{"formula": "CCoPdY₂", "sg": "P4/mmm, No. 123", "xc": "r²SCAN", "shear modulus [GPa]": 56.9, "Young's modulus of elasticity [GPa]": 147, "Poisson's ratio σ": 0.29, "volumetric mass density [g/cm3]": 6.65, "bulk modulus (K) [GPa]": 115, "A_U": 1.6}